ordered Mg$_{0.25}$Cd$_{0.75}$Te (space group Cm), (0 1 0) surface plane, 9.2 Å film
functional: PBEsol
surface formation energy: 0.25 J m⁻²

YZrP$_{2}$ (space group R$\bar{3}$m), (10$\bar{1}$0) surface plane, 8.8 Å film
functional: rMS-RPBEl
remark: doubtful: it includes the strain energy of another functional's geometry
surface formation energy: 1.74 J m⁻²

Ga$_{2}$S$_{3}$ (space group Cm), (0 1 0) surface plane, 5.5 Å film
functional: HSE06
remark: doubtful: it includes the strain energy of another functional's geometry
surface formation energy: 0.43 J m⁻²

UBi$_{2}$O$_{6}$ (space group P$\bar{3}$m1), (10$\bar{1}$1) surface plane, 9.5 Å film
functional: HSE06
surface formation energy: 0.10 J m⁻²

CoPt$_{2}$ (space group Cmcm), (0 0 1) surface plane, 7.6 Å film
functional: LDA
remark: doubtful: it includes the strain energy of another functional's geometry
surface formation energy: 2.93 J m⁻²

SrHOI (space group Pnma), (0 1 0) surface plane, 4.2 Å film
functional: HSE06
surface formation energy: 0.24 J m⁻²

Sc6Sn2N (space group Fm-3m), (111) surface, 10.3 Å film
functional: r²SCAN
surface formation energy: 1.17 J m⁻²

MnPtAl (space group P6$_{3}$/mmc), (11$\bar{2}$0) surface plane, 6.4 Å film
functional: MACE-MPA-0 (machine-learned potential)
surface formation energy: 1.48 J m⁻²